Calculated properties

According to r2SCAN, hexagonal SrAg3Zn (P6_3/mmc, #194) has a resistivity times mean free path along worst axis of 17.7 ×10⁻¹⁶ Ω m². At the r²SCAN+rVV10 level, hexagonal RbScTe2 (P6_3/mmc, #194) shows an energy of formation of -1.47 eV per atom. According to r²SCAN+rVV10, orthorhombic LaCeSe2S (Cmcm, #63) has a nearest neighbours (Ce–S) of 2.78 Å, a nearest neighbours (La–S) of 2.85 Å and a nearest neighbours (Ce–Se) of 2.97 Å. According to r2SCAN, tetragonal PrCu2Si2 (I4/mmm, #139) has an energy of formation of -0.61 eV per atom. At the r²SCAN shifted to the HSE06 gap level, triclinic Ba2Ru7O18 (P-1, #2) shows a computed onset above band gap of 0.05 eV, an onset of direct absorption at 10 per μm of 1.22 eV, a direct absorption at 589 nm of 40 per μm and an efficiency of an ideal solar cell 0.5 μm thick by direct absorption of 31.6 %. At the r²SCAN shifted to the HSE06 gap level, tetragonal SrEuCu2Se2F2 (P4mm, #99) shows a computed onset above band gap of 0.48 eV, an onset of direct absorption at 10 per μm of 3.16 eV, a direct absorption at 589 nm of 0.00 per μm and an efficiency of an ideal solar cell 0.5 μm thick by direct absorption of 11.6 %. According to r2SCAN, monoclinic Gd5As2O10I (C2/m, #12) has a hole mass (at 5° from a) of 7.7 m_e, a hole mass (along b) of 8.5 m_e and a hole mass (at 5° from the normal to the ab plane) of 15 m_e. At the r²SCAN+rVV10 shifted to the HSE06 gap level, BaAg2Se2 (I41/amd) shows an onset of direct absorption at 1 per μm of 2.91 eV, a computed onset above band gap of 0.11 eV, an onset of direct absorption at 10 per μm of 3.38 eV, a direct absorption at 589 nm of 0.00 per μm and an efficiency of an ideal solar cell 0.5 μm thick by direct absorption of 5.3 %. According to r²SCAN+rVV10 shifted to the HSE06 gap, monoclinic PaIBr (C2/m, #12) has a refractive index at 589 nm (along c) of 2.63, a refractive index at 589 nm (along b) of 3.28 and a refractive index at 589 nm (perpendicular to the bc plane) of 2.77. According to r2SCAN, cubic V6WCo (Pm-3, #200) has an absorption of a small sphere in water (400 to 700 nm) of 10 μm²/μm³ and an absorption of a small sphere in water (700 to 1350 nm) of 2.7 μm²/μm³. At the r2SCAN level, TaVP (P-62m) shows a plasma frequency of 2.15 eV, a rms Fermi velocity of 2.61 ×10⁵ m/s, a resistivity times mean free path of 29.7 ×10⁻¹⁶ Ω m², a lowest plasma frequency of 1.98 eV, a highest plasma frequency of 2.44 eV and a resistivity times mean free path along best axis of 20.9 ×10⁻¹⁶ Ω m². According to r2SCAN, orthorhombic ScCu3 (Pmmn, #59) has an absorption of a small sphere in water (400 to 700 nm) of 20 μm²/μm³ and an absorption of a small sphere in water (700 to 1350 nm) of 5.8 μm²/μm³. According to r2SCAN, tetragonal La4NbN5 (I4, #79) has a permittivity at 633 nm (ε1) of 3.2 and a permittivity at 633 nm (ε2) of 2.0. At the r2SCAN level, monoclinic Rb2BaZn2O4 (C2/m, #12) shows an electron mass (at 19° from [101]) of 0.31 m_e, an electron mass (along b) of 0.47 m_e and an electron mass (at 2° from [10−1]) of 0.49 m_e. According to r2SCAN, orthorhombic La6In5Bi (Immm, #71) has a states at Fermi level with spin-orbit coupling of 0.73 per eV per atom. According to r²SCAN+rVV10, monoclinic Ba3AgI2 (C2/m, #12) has a volume of 42.3 Å³ per atom. At the r2SCAN level, monoclinic NaBaP3O6N3H3 (C2/m, #12) shows a shear modulus of 25.7 GPa, a Young's modulus of 65.8 GPa, a Poisson ratio of 0.28, a density of 3.27 g/cm³, a hydrostatic bulk modulus of 49.6 GPa and a universal anisotropy index of 0.50. According to r2SCAN, SrCuZnGa2 (I-4m2) has a mean Bader charge (Sr) of 1.37 e, a mean Bader charge (Cu) of -0.38 e, a mean Bader charge (Zn) of -0.17 e and a mean Bader charge (Ga) of -0.41 e. According to r2SCAN, rhombohedral Li4Re3O8 (R-3m, #166) has a mean spins with what they induce (Re) of 0.86 μB. According to r2SCAN, tetragonal VNi2Pd (I4/mmm, #139) has a bulk modulus of 214 GPa. At the HSE06 level, tetragonal Fr2MnCl5 (I4mm, #107) shows a computed band gap of 2.03 eV. According to r2SCAN, orthorhombic Sr3Zn3Al2 (Cmcm, #63) has a plasma frequency of 2.98 eV, a rms Fermi velocity of 4.18 ×10⁵ m/s, a resistivity times mean free path of 25.2 ×10⁻¹⁶ Ω m², a lowest plasma frequency of 2.14 eV, a highest plasma frequency of 3.55 eV and a resistivity times mean free path along best axis of 17.5 ×10⁻¹⁶ Ω m². According to r2SCAN, Fe3Ir (P4/mmm) has a volume of 12.7 Å³ per atom. At the r²SCAN+rVV10 level, monoclinic Tl3LaNp2S6 (C2/m, #12) shows an electron density of states mass of 4.0 m_e, an effective density of conduction states at 300 K of 2e+20 per cm³, a distance to the next conduction band of its spin of 0.00 eV, a hole mass of 12 m_e, a hole density of states mass of 10 m_e and an effective density of valence states at 300 K of 8.3e+20 per cm³. According to r2SCAN, IrPdAs (P4/nmm) has a permittivity at 633 nm (ε1) of 3.3 and a permittivity at 633 nm (ε2) of 33. According to r2SCAN, rhombohedral RbK2Rh3F12 (R-3m, #166) has a distance to the next valence band of 0.00 eV. According to r2SCAN, YRuBN (P4/nmm) has a resistivity times mean free path along worst axis of 56.0 ×10⁻¹⁶ Ω m². According to r2SCAN, rhombohedral Ba2Pd6AsP (R-3m, #166) has a quadrupole coupling size (As) of 30.4 MHz, a highest NQR line (As) of 15.2 MHz, a field gradient Vzz (P) of 2.58 ×10²¹ V/m² and a field gradient's asymmetry (P) of 0.00. At the r2SCAN level, orthorhombic tricalcium disilicate (Ima2, #46) shows an electron density of states mass of 0.52 m_e, an effective density of conduction states at 300 K of 9.5e+18 per cm³, a distance to the next conduction band of 1.04 eV, a hole mass of 9.7 m_e, a hole density of states mass of 10 m_e and an effective density of valence states at 300 K of 8.1e+20 per cm³. At the r2SCAN level, orthorhombic LaNiCu2 (Cmcm, #63) shows a unscreened plasma energy of free electrons of 3.80 eV, a least unscreened plasma energy over polarisations of 2.83 eV, a lowest plasmon of 11.80 eV, a sunlight absorbed by an opaque piece of 42 %, a daylight through a 10 nm film of 27 % and a width of hyperbolic range of 0.00 eV. According to r2SCAN, monoclinic Ca3Zn4Ge2 (C2/m, #12) has an absorption of a small sphere in water (400 to 700 nm) of 23 μm²/μm³ and an absorption of a small sphere in water (700 to 1350 nm) of 4.5 μm²/μm³. According to r²SCAN+U, monoclinic FeP2O7 (P2_1, #4) has a computed band gap of 0.23 eV.